Relaxed structures from a DFT study of W on Ga's site near the interface of amorphous Al2O3 on amorphous InGaZnO4

They can include metastable forms and reference structures, such as a clean host or a free molecule. Learned potentials proposed many of the starting structures, and made any amorphous part.

A periodic cell (Al52Ga19In20O158WZn20, charge +1), relaxed in HSE06:
270
Lattice="11 0 0 0 11 0 0 0 25.6374" pbc="T T T"
O 7.69 9.488 0.126
O 0.352 9.989 0.23
W 8.095 3.916 0.253
In 2.847 4.083 0.386
O 9.315 5.202 0.535
Zn 6.794 0.131 0.583
Zn 3.53 0.652 0.596
O 5.852 7.346 0.634
O 6.117 3.115 1.023
In 3.736 7.596 1.025
O 1.539 7.778 1.098
In 9.472 9.159 1.094
Ga 6.073 5.545 1.219
In 0.143 6.222 1.234
O 4.138 5.458 1.255
Zn 10.931 2.996 1.487
O 3.416 9.894 1.481
O 0.204 1.085 1.634
O 3.073 2.343 1.57
O 8.757 2.974 1.673
Zn 1.562 9.713 1.793
O 5.76 0.341 2.201
O 0.623 4.515 2.358
Ga 5.988 2.115 2.525
O 9.722 7.485 2.556
O 8.892 10.489 2.653
Ga 10.451 0.347 3.113
O 6.475 5.806 3.093
O 4.389 7.842 3.058
In 4.436 9.999 3.34
Ga 2.983 2.108 3.381
Zn 8.47 6.122 3.351
O 0.514 9.771 3.467
O 1.175 6.762 3.643
Zn 8.887 2.917 3.672
O 4.747 2.733 3.797
O 7.238 1.98 3.866
O 2.997 0.392 3.998
Ga 1.348 4.899 4.012
Ga 10.878 8.019 3.963
Zn 5.07 4.757 4.065
Zn 2.98 7.181 4.233
O 9.255 4.638 4.341
O 10.161 1.572 4.42
O 1.796 3.031 4.387
In 6.047 7.498 4.439
O 6.152 9.542 4.419
In 7.645 10.951 4.43
O 3.248 5.24 4.555
Zn 1.762 10.232 4.986
O 7.951 7.022 5.164
O 3.07 8.852 5.171
Ga 5.767 2.39 5.51
Zn 0.175 2.795 5.65
O 6.221 4.194 5.587
O 10.729 8.074 5.747
O 8.97 10.189 5.839
O 0.841 4.854 5.867
O 6.707 0.949 6.104
In 8.249 5.052 6.07
O 5.107 6.841 6.186
In 2.803 3.98 6.298
O 4.154 2.273 6.517
Zn 0.332 6.483 6.731
O 1.016 10.694 6.743
In 8.808 8.275 6.753
In 3.915 8.29 6.988
In 9.972 0.441 7.132
Zn 2.792 0.884 7.109
O 9.747 2.544 7.126
O 1.504 2.499 7.169
Zn 5.624 5.377 7.445
O 9.466 6.274 7.431
O 4.245 10.372 7.376
O 1.84 7.58 7.612
Ga 0.938 9.188 7.841
In 6.411 10.833 7.808
O 7.439 4.455 7.877
O 7.072 8.818 7.864
O 3.962 4.456 7.958
O 8.396 0.392 8.533
Ga 4.373 2.707 8.52
O 10.217 8.932 8.47
In 8.053 2.566 8.565
O 6.04 1.908 8.669
In 0.256 3.057 8.773
O 3.309 1.17 9.094
Zn 8.597 5.53 9.073
O 4.224 8.301 9.092
O 10.898 1 9.288
O 5.897 6.085 9.33
O 1.99 9.72 9.336
Ga 3.893 10.191 9.257
Zn 2.266 7.555 9.608
O 9.481 3.824 9.655
In 6.311 8.12 9.672
O 5.647 10.422 9.942
Zn 1.608 0.506 9.995
O 1.64 3.898 10.023
Ga 10.005 7.962 10.078
O 8.338 7.098 10.227
O 4.487 3.403 10.369
Ga 4.693 5.258 10.416
O 0.476 6.942 10.407
In 9.354 0.242 10.508
Zn 5.999 1.401 10.589
O 7.932 1.775 10.708
O 3.191 6.37 10.803
Ga 2.83 2.989 11.175
O 9.757 9.376 11.287
O 2.086 1.378 11.607
In 1.204 5.336 11.627
In 9.164 3.078 11.713
O 3.398 9.314 11.841
Zn 7.501 6.359 11.985
Ga 4.215 7.481 12.005
O 5.91 8.419 11.971
O 5.408 5.895 12.072
O 5.171 1.221 12.288
O 10.966 3.687 12.297
Zn 5.042 10.306 12.291
O 10.091 1.023 12.457
O 2.81 4.181 12.543
O 8.085 4.633 12.463
Ga 0.888 1.213 12.967
Ga 9.803 8.909 13.083
O 8.294 7.777 13.238
Ga 2.284 9.092 13.314
O 0.535 8.254 13.42
Zn 4.328 4.835 13.452
O 3.229 7.329 13.523
Ga 5.935 2 13.716
O 0.604 5.592 13.664
O 7.798 2.174 13.779
Ga 6.674 8.438 13.791
O 1.491 10.723 13.87
O 5.867 3.801 14.042
Al 0.053 3.981 14.095
Al 7.723 4.061 14.087
O 6.244 10.187 14.06
O 0.818 2.383 14.338
O 9.509 9.989 14.539
Al 0.64 6.97 14.656
In 9.279 1.089 14.803
O 9.412 3.799 14.849
O 7.436 5.569 15.055
O 3.061 9.206 15.107
O 5.713 7.587 15.219
O 4.101 5.666 15.346
Al 3.61 7.481 15.328
O 5.317 1.433 15.399
O 10.175 7.239 15.578
Al 1.887 10.41 15.624
Al 6.166 10.906 15.67
O 3.035 3.357 15.799
Al 5.799 5.675 15.832
O 1.951 6.744 15.768
O 0.65 4.221 16.036
Al 8.621 6.484 16.045
Al 9.797 8.979 15.994
Al 1.362 2.475 16.072
Al 2.429 5.011 16.075
O 7.812 0.282 16.216
O 2.192 0.956 16.303
O 8.163 8.254 16.313
Al 4.566 2.741 16.412
O 0.417 9.65 16.371
O 10.484 1.855 16.491
Al 9.79 3.563 16.675
O 5.713 4.089 16.793
O 5.5 9.725 16.779
Al 6.493 8.204 16.907
O 8.051 2.785 17.212
O 8.924 5.135 17.177
O 6.663 6.377 17.348
O 3.942 7.628 17.276
Al 7.282 4.311 17.585
O 2.685 10.12 17.693
Al 7.871 1.131 17.764
O 2.486 5.166 17.848
Al 4.153 9.28 17.816
O 4.233 1.891 17.907
Al 2.584 1 18.133
O 1.499 2.551 18.053
Al 0.949 9.541 18.084
Al 2.705 6.838 18.305
O 10.28 3.493 18.52
O 1.345 7.898 18.542
O 6.455 0.494 18.628
Al 10.851 1.768 18.636
O 10.184 9.054 18.595
Al 1.13 4.27 18.655
O 6.756 8.483 18.675
O 0.832 0.183 18.821
O 9.287 0.795 18.754
O 0.093 5.701 18.929
Al 7.21 6.781 19.109
O 7.479 4.688 19.298
Al 9.44 5.02 19.278
Al 10.689 7.399 19.301
Al 5.053 1.422 19.42
O 8.931 6.8 19.358
O 4.548 9.297 19.591
Al 9.47 10.28 19.638
Al 6.375 9.918 19.764
O 3.336 0.778 19.864
O 3.446 6.709 19.915
O 5.915 6.346 20.238
O 5.945 2.75 20.335
O 1.855 4.22 20.346
O 0.417 1.895 20.448
O 7.983 10.141 20.482
Al 6.118 4.585 20.645
Al 0.938 0.173 20.706
Al 4.846 7.722 20.669
O 1.987 9.692 20.799
O 5.579 0.275 20.879
Al 3.684 10.328 20.942
Al 2.965 5.434 21.022
O 0.115 7.404 21.025
O 9.731 4.719 21.055
O 10.406 10.349 21.08
O 6.236 8.698 21.392
Al 1.266 2.98 21.484
Al 6.575 1.614 21.625
O 4.398 4.514 21.568
Al 1.657 8.121 21.754
Al 0.139 5.725 21.878
O 3.651 8.329 21.923
O 8.225 2.188 22.141
O 7.164 4.812 22.097
O 1.923 6.284 22.142
Al 7.64 9.488 22.079
Al 8.714 3.942 22.28
O 2.699 2.385 22.383
O 0.994 0.404 22.513
O 0.512 3.98 22.672
O 3.815 10.875 22.736
Al 4.159 3.25 22.781
Al 10.624 10.159 22.843
O 7.136 0.033 23.002
O 5.562 2.159 22.982
O 9.087 8.95 22.955
Al 2.446 0.851 23.271
O 0.794 8.816 23.278
O 10.271 6.007 23.388
Al 6.574 5.701 23.52
O 5.093 6.527 23.499
Al 4.215 7.995 23.551
Al 5.371 10.894 23.593
Al 8.447 1.245 23.68
Al 9.411 7.419 23.852
O 9.93 0.377 24.086
O 9.08 3.827 24.052
O 7.672 7.02 24.141
O 5.497 9.168 24.11
Al 10.905 4.23 24.308
O 4.093 3.376 24.54
O 6.606 4.279 24.589
O 2.934 8.131 24.726
O 2.069 0.776 24.944
Al 5.748 2.597 24.866
Al 6.685 8.228 25.049
Al 1.129 8.461 25.017
O 5.195 0.793 25.121
O 7.566 1.883 25.075
O 0.112 2.655 25.222
O 1.147 5.081 25.343
Al 0.32 0.856 25.404
O 10.316 7.747 25.357

A periodic cell (Al52Ga19In20O158WZn20, net moment 1 μB), relaxed in HSE06:
270
Lattice="11 0 0 0 11 0 0 0 25.6374" pbc="T T T"
O 7.676 9.495 0.142
O 0.321 9.985 0.222
In 2.817 4.087 0.402
Zn 6.91 0.247 0.502
Zn 3.577 0.665 0.577
W 7.909 3.985 0.574
O 9.164 5.245 0.608
O 5.794 7.41 0.711
O 6.044 3.028 1.04
In 3.665 7.627 1.046
O 1.48 7.794 1.115
In 9.454 9.149 1.093
In 0.092 6.208 1.197
O 4.054 5.496 1.318
Ga 5.979 5.638 1.326
Zn 10.88 2.971 1.503
O 3.386 9.9 1.456
O 3.087 2.334 1.571
O 0.311 1.054 1.68
O 8.885 2.843 1.766
Zn 1.53 9.753 1.793
O 5.793 0.305 2.155
O 0.654 4.515 2.321
Ga 5.918 2.07 2.55
O 9.691 7.483 2.565
O 8.893 10.498 2.66
Ga 10.448 0.358 3.12
O 4.335 7.883 3.096
O 6.389 5.877 3.204
Zn 8.414 6.105 3.342
In 4.459 10.018 3.277
Ga 2.943 2.086 3.372
O 0.497 9.763 3.485
Zn 8.849 2.902 3.699
O 1.147 6.753 3.668
O 4.7 2.72 3.825
O 7.17 1.979 3.903
O 3.002 0.367 3.994
Ga 1.331 4.892 3.998
Ga 10.854 8.014 3.967
Zn 5.036 4.749 4.111
Zn 2.944 7.184 4.258
O 1.761 3.014 4.379
O 9.215 4.637 4.36
In 7.645 10.954 4.431
O 10.124 1.531 4.477
In 6.009 7.54 4.504
O 6.12 9.577 4.452
O 3.216 5.234 4.583
Zn 1.758 10.217 4.982
O 7.931 7.035 5.193
O 2.999 8.81 5.261
Ga 5.762 2.37 5.516
Zn 0.147 2.803 5.648
O 6.19 4.181 5.625
O 10.722 8.069 5.763
O 8.948 10.168 5.846
O 0.813 4.832 5.862
O 6.729 0.955 6.14
In 8.22 5.066 6.083
O 5.088 6.838 6.235
In 2.781 3.958 6.296
O 4.141 2.25 6.529
Zn 0.317 6.463 6.726
O 0.999 10.689 6.746
In 8.8 8.265 6.766
In 3.88 8.268 7.038
In 9.955 0.447 7.098
Zn 2.779 0.861 7.115
O 9.734 2.546 7.137
O 1.488 2.482 7.17
O 9.459 6.265 7.449
O 4.243 10.358 7.404
Zn 5.605 5.35 7.453
O 1.806 7.549 7.65
Ga 0.913 9.169 7.822
In 6.401 10.823 7.819
O 7.428 4.45 7.894
O 7.064 8.813 7.885
O 3.935 4.439 7.964
O 8.394 0.387 8.531
Ga 4.357 2.691 8.516
O 10.199 8.928 8.477
In 8.04 2.556 8.561
O 6.027 1.903 8.679
In 0.244 3.049 8.773
O 3.294 1.161 9.104
Zn 8.594 5.517 9.084
O 4.212 8.298 9.136
O 10.887 1.001 9.298
O 5.873 6.075 9.332
O 1.971 9.708 9.327
Ga 3.882 10.188 9.283
Zn 2.23 7.566 9.634
O 9.472 3.813 9.661
In 6.303 8.105 9.68
Zn 1.591 0.492 9.991
O 1.632 3.891 10.02
O 5.637 10.425 9.969
Ga 9.984 7.958 10.078
O 8.321 7.09 10.23
O 4.476 3.394 10.371
Ga 4.668 5.249 10.413
O 0.451 6.94 10.426
In 9.343 0.236 10.499
Zn 5.986 1.412 10.595
O 7.923 1.765 10.713
O 3.169 6.364 10.807
Ga 2.819 2.978 11.172
O 9.742 9.374 11.285
O 2.078 1.367 11.601
In 1.198 5.331 11.618
In 9.156 3.069 11.714
O 3.395 9.321 11.828
Zn 7.485 6.355 11.986
Ga 4.208 7.481 11.994
O 5.908 8.412 11.974
O 5.394 5.892 12.064
O 5.161 1.223 12.293
O 10.955 3.692 12.288
Zn 5.054 10.305 12.272
O 10.087 1.019 12.466
O 2.806 4.175 12.537
O 8.073 4.63 12.451
Ga 0.887 1.209 12.967
Ga 9.8 8.904 13.078
O 8.293 7.773 13.232
Ga 2.287 9.101 13.308
Zn 4.326 4.826 13.445
O 0.536 8.261 13.409
O 3.228 7.339 13.512
O 0.6 5.602 13.648
Ga 5.94 1.999 13.713
O 7.803 2.179 13.77
Ga 6.678 8.442 13.792
O 1.491 10.725 13.873
O 5.869 3.801 14.036
Al 0.058 3.99 14.084
Al 7.724 4.066 14.081
O 6.258 10.195 14.054
O 0.846 2.404 14.312
O 9.506 9.981 14.531
Al 0.639 6.977 14.645
In 9.284 1.081 14.785
O 9.415 3.816 14.831
O 7.438 5.578 15.041
O 3.075 9.217 15.092
O 5.717 7.591 15.212
O 4.109 5.674 15.326
Al 3.618 7.49 15.315
O 5.329 1.435 15.396
O 10.177 7.244 15.572
Al 1.903 10.415 15.63
O 1.956 6.754 15.745
Al 6.181 10.91 15.67
O 3.049 3.366 15.775
Al 5.804 5.679 15.825
Al 1.37 2.485 16.049
O 0.662 4.232 16.008
Al 2.439 5.021 16.046
Al 8.62 6.489 16.039
Al 9.799 8.985 15.995
O 7.829 0.284 16.207
O 2.206 0.972 16.282
O 8.163 8.258 16.302
O 10.488 1.862 16.443
Al 4.574 2.749 16.4
O 0.419 9.66 16.36
Al 9.788 3.56 16.653
O 5.721 4.095 16.782
O 5.505 9.725 16.766
Al 6.495 8.203 16.904
O 8.058 2.793 17.192
O 8.929 5.137 17.164
O 3.945 7.638 17.249
O 6.671 6.375 17.34
Al 7.285 4.314 17.588
O 2.685 10.133 17.656
Al 7.885 1.14 17.756
O 2.503 5.182 17.809
Al 4.151 9.287 17.799
O 4.243 1.905 17.893
O 1.504 2.565 18.021
Al 2.592 1.02 18.116
Al 0.948 9.561 18.075
Al 2.708 6.851 18.285
O 10.297 3.503 18.484
O 1.354 7.921 18.525
O 6.464 0.506 18.593
Al 10.87 1.786 18.646
Al 1.152 4.291 18.619
O 10.185 9.075 18.585
O 9.308 0.815 18.74
O 6.758 8.478 18.664
O 0.843 0.2 18.809
O 0.113 5.726 18.87
Al 7.214 6.778 19.117
Al 9.467 5.036 19.228
O 7.499 4.687 19.298
O 8.943 6.807 19.331
Al 10.698 7.416 19.285
Al 5.071 1.451 19.414
O 4.539 9.295 19.563
Al 9.473 10.303 19.641
Al 6.371 9.921 19.745
O 3.304 0.817 19.839
O 3.459 6.723 19.88
O 5.918 6.333 20.235
O 1.916 4.236 20.28
O 0.45 1.925 20.438
O 5.951 2.738 20.359
O 7.978 10.163 20.464
Al 0.968 0.191 20.7
Al 6.12 4.567 20.67
Al 4.85 7.728 20.657
O 5.518 0.27 20.803
O 2.025 9.713 20.795
Al 3.724 10.385 20.909
O 9.809 4.707 20.985
Al 2.974 5.467 21.004
O 0.117 7.43 21.005
O 10.426 10.378 21.07
Al 1.351 3.009 21.437
O 6.243 8.694 21.351
O 4.396 4.55 21.568
Al 6.57 1.52 21.712
Al 1.665 8.161 21.75
Al 0.154 5.756 21.874
O 3.667 8.286 21.936
O 8.22 2.156 22.067
Al 8.742 3.913 22.132
O 7.206 4.828 22.103
O 1.93 6.337 22.11
Al 7.606 9.542 22.079
O 2.751 2.382 22.368
O 1.012 0.434 22.497
O 0.718 4.082 22.628
O 3.829 10.869 22.718
Al 4.17 3.305 22.803
Al 10.603 10.221 22.849
O 6.945 0.004 22.9
O 5.596 2.287 22.987
O 9.068 9.002 22.958
Al 2.473 0.852 23.254
O 10.183 5.99 23.333
O 0.774 8.852 23.27
Al 6.616 5.685 23.561
O 5.097 6.452 23.556
Al 4.186 7.901 23.567
Al 5.339 10.787 23.637
O 9.377 3.504 23.745
Al 8.811 1.786 23.782
Al 9.383 7.439 23.822
O 9.995 0.485 24.103
Al 0.007 4.141 24.233
O 7.654 7.053 24.17
O 5.429 9.092 24.161
O 4.105 3.422 24.566
O 6.708 4.294 24.645
O 2.881 8.066 24.719
Al 5.789 2.607 24.832
O 2.113 0.72 24.929
Al 1.095 8.457 25.009
O 5.213 0.797 25.09
O 7.617 1.923 25.108
Al 6.659 8.231 25.102
O 0.257 2.646 25.255
O 1.118 5.101 25.311
O 10.3 7.735 25.332
Al 0.385 0.839 25.426

A periodic cell (Al52Ga19In20O158WZn20, charge -1), relaxed in HSE06:
270
Lattice="11 0 0 0 11 0 0 0 25.6374" pbc="T T T"
O 7.671 9.464 0.096
O 0.371 9.994 0.181
O 9.251 5.18 0.318
W 8.008 3.915 0.373
In 2.819 4.075 0.359
Zn 6.864 0.134 0.631
Zn 3.526 0.663 0.616
O 5.85 7.296 0.638
O 6.029 3.067 1.008
In 3.707 7.585 1.02
In 9.467 9.151 1.043
O 1.513 7.78 1.08
O 4.095 5.445 1.246
In 0.098 6.23 1.198
Ga 6.009 5.533 1.283
Zn 10.974 2.995 1.515
O 3.388 9.903 1.473
O 0.181 1.086 1.635
O 3.035 2.354 1.575
O 8.744 3.068 1.776
Zn 1.526 9.699 1.799
O 5.827 0.296 2.298
O 0.592 4.555 2.336
Ga 5.896 2.117 2.538
O 9.66 7.471 2.515
O 8.799 10.581 2.466
O 4.317 7.805 3.035
Ga 10.363 0.329 3.081
O 6.426 5.778 3.121
Ga 2.882 2.138 3.395
Zn 8.429 6.115 3.403
O 0.421 9.768 3.433
In 4.289 9.961 3.396
O 1.111 6.795 3.631
O 7.199 2.048 3.822
O 4.662 2.73 3.808
Zn 8.866 2.92 3.783
O 2.871 0.413 3.966
Ga 1.306 4.947 4.011
Ga 10.787 8.026 3.959
Zn 5.021 4.748 4.102
Zn 2.913 7.194 4.235
In 7.407 10.924 4.185
O 1.685 3.081 4.371
O 9.3 4.651 4.374
O 10.145 1.512 4.468
In 5.968 7.455 4.471
O 5.982 9.488 4.47
O 3.206 5.257 4.557
Zn 1.646 10.273 5.007
O 2.986 8.904 5.115
O 7.879 6.973 5.183
Ga 5.679 2.422 5.526
O 8.804 10.101 5.508
O 6.19 4.203 5.604
Zn 0.155 3.009 5.701
O 10.648 8.121 5.747
O 0.856 4.976 5.894
O 6.554 0.903 5.953
In 8.283 5.018 6.13
O 4.985 6.867 6.213
In 2.788 4.101 6.383
In 9.786 0.605 6.507
O 4.088 2.352 6.559
In 8.716 8.308 6.695
O 0.86 10.797 6.727
Zn 0.288 6.579 6.791
O 9.655 2.706 6.984
In 3.797 8.357 6.973
Zn 2.685 0.983 7.149
O 1.46 2.608 7.208
O 4.126 10.445 7.349
Zn 5.618 5.447 7.461
O 9.431 6.34 7.48
O 1.728 7.741 7.646
In 6.325 10.858 7.696
O 7.383 4.486 7.914
O 7.049 8.877 7.866
Ga 0.816 9.361 7.925
O 3.975 4.515 8.037
O 8.417 0.465 8.141
In 8.058 2.576 8.517
O 6.043 1.902 8.647
Ga 4.383 2.744 8.562
O 10.113 9.071 8.636
In 0.236 3.08 8.844
O 3.277 1.237 9.144
Zn 8.566 5.53 9.106
O 4.16 8.377 9.079
Ga 3.844 10.273 9.24
O 5.886 6.167 9.337
O 1.935 9.82 9.388
O 10.896 1.158 9.592
Zn 2.257 7.648 9.625
O 9.422 3.795 9.658
In 6.27 8.191 9.683
O 5.625 10.44 9.888
O 1.706 3.906 10.029
In 9.314 10.918 9.971
Zn 1.593 0.557 10.164
Ga 9.993 7.914 10.153
O 8.333 7.076 10.283
O 4.543 3.434 10.399
Ga 4.696 5.295 10.401
O 0.504 6.951 10.428
Zn 6.087 1.315 10.575
O 8.044 1.5 10.61
O 3.208 6.425 10.8
Ga 2.885 2.998 11.193
O 9.786 9.386 11.32
In 1.258 5.35 11.6
In 9.193 2.832 11.692
O 2.173 1.409 11.754
O 3.372 9.344 11.89
Zn 7.539 6.248 11.982
Ga 4.22 7.513 12.013
O 5.883 8.479 11.98
O 5.441 5.926 12.069
O 10.943 3.72 12.169
O 5.225 1.237 12.281
Zn 5.016 10.334 12.349
O 8.121 4.488 12.415
O 2.854 4.231 12.528
O 10.148 1.153 12.848
Ga 0.974 1.275 13.124
Ga 9.799 8.894 13.095
O 8.3 7.724 13.229
Zn 4.359 4.876 13.441
Ga 2.279 9.1 13.362
O 3.254 7.322 13.541
O 0.551 8.241 13.454
Ga 5.933 2.028 13.732
O 0.649 5.558 13.69
O 7.781 2.169 13.849
Ga 6.689 8.422 13.761
Al 0.014 3.964 13.91
O 1.514 10.735 13.963
O 5.879 3.832 14.063
Al 7.773 4.025 14.074
O 6.262 10.172 14.07
O 1.029 2.609 14.363
O 9.492 9.905 14.577
Al 0.672 6.941 14.674
In 9.302 1.028 14.805
O 9.497 3.841 14.843
O 7.485 5.534 15.048
O 3.092 9.194 15.136
O 5.75 7.566 15.21
Al 3.653 7.471 15.335
O 5.324 1.416 15.407
O 4.138 5.661 15.363
O 10.212 7.191 15.607
Al 1.93 10.396 15.699
Al 6.197 10.896 15.67
Al 5.842 5.617 15.811
O 1.987 6.731 15.785
O 3.078 3.366 15.872
Al 9.825 8.929 16.018
Al 1.397 2.503 16.124
Al 2.498 5.019 16.125
Al 8.653 6.445 16.054
O 7.839 0.247 16.229
O 2.221 0.969 16.325
O 8.197 8.2 16.349
O 10.538 1.849 16.428
Al 4.593 2.711 16.443
O 0.712 4.233 16.41
O 0.436 9.626 16.402
Al 9.856 3.544 16.671
O 5.748 4.047 16.801
O 5.533 9.711 16.775
Al 6.509 8.168 16.894
O 8.09 2.748 17.187
O 8.94 5.098 17.193
O 6.676 6.337 17.341
O 3.981 7.634 17.273
Al 7.314 4.258 17.588
O 2.698 10.11 17.68
Al 7.906 1.107 17.767
Al 4.182 9.284 17.808
O 4.264 1.854 17.932
O 2.612 5.187 17.886
O 1.529 2.505 18.12
Al 0.959 9.528 18.112
Al 2.603 0.991 18.16
Al 2.752 6.859 18.317
O 10.274 3.449 18.537
Al 1.128 4.295 18.474
O 6.489 0.475 18.628
O 1.375 7.896 18.564
O 10.195 9.035 18.615
Al 10.889 1.764 18.707
O 6.769 8.449 18.666
O 9.328 0.779 18.752
O 0.094 5.713 18.83
O 0.849 0.159 18.853
Al 7.217 6.748 19.1
Al 9.472 5 19.22
O 7.495 4.629 19.302
Al 10.697 7.378 19.288
Al 5.078 1.392 19.446
O 8.936 6.769 19.358
O 4.565 9.272 19.574
Al 6.394 9.888 19.749
Al 9.491 10.274 19.656
O 3.322 0.759 19.884
O 3.477 6.736 19.924
O 5.93 6.3 20.228
O 1.841 4.264 20.271
O 5.95 2.689 20.384
O 0.434 1.876 20.497
O 7.994 10.141 20.482
Al 6.117 4.528 20.635
Al 0.98 0.155 20.73
Al 4.882 7.704 20.666
O 5.538 0.217 20.84
O 2.019 9.671 20.805
O 9.808 4.688 20.988
Al 2.968 5.436 20.979
O 0.126 7.373 21.01
Al 3.73 10.309 20.957
O 10.434 10.344 21.092
Al 1.334 3.016 21.421
O 6.279 8.65 21.37
O 4.393 4.506 21.53
Al 6.579 1.477 21.714
Al 1.664 8.122 21.742
Al 0.183 5.704 21.859
O 3.699 8.343 21.924
O 8.232 2.12 22.047
Al 8.727 3.879 22.095
O 7.191 4.781 22.079
O 1.963 6.312 22.125
Al 7.625 9.521 22.093
O 2.742 2.373 22.342
O 1.032 0.369 22.534
O 0.679 4.037 22.65
Al 4.182 3.264 22.767
O 3.841 10.874 22.768
Al 10.616 10.184 22.861
O 6.978 10.989 22.934
O 5.604 2.234 23.006
O 9.089 8.979 22.964
Al 2.476 0.864 23.266
O 10.228 5.954 23.341
O 0.78 8.8 23.26
Al 6.614 5.697 23.488
O 5.098 6.455 23.468
Al 4.204 7.914 23.543
Al 5.361 10.787 23.672
Al 8.794 1.751 23.758
O 9.277 3.522 23.76
Al 9.42 7.412 23.802
O 9.98 0.471 24.091
O 7.676 7.029 24.102
Al 10.935 4.209 24.243
O 5.447 9.079 24.163
O 4.109 3.395 24.532
O 6.697 4.321 24.619
O 2.916 8.066 24.705
Al 5.754 2.568 24.848
O 2.099 0.825 24.942
Al 1.127 8.449 24.996
O 7.617 1.962 25.108
Al 6.684 8.187 25.062
O 5.232 0.767 25.158
O 0.136 2.671 25.247
O 1.127 5.095 25.313
O 10.32 7.731 25.312
Al 0.351 0.86 25.409
